According to PBEsol, tetragonal cesium rubidium iron fluoride (Cs₂RbFeF₆) [I4/m, tetragonal] (spins alternating (001) planes) has a largest spin moment on one atom of 3.911 μB and an energy relative to the ferromagnetic start of 0.04 meV per Fe atom. At the PBEsol level, Sr3IrC3P2N [Pm] (remark: without LO-TO splitting) shows a highest zone-center phonon of 1777 cm⁻¹.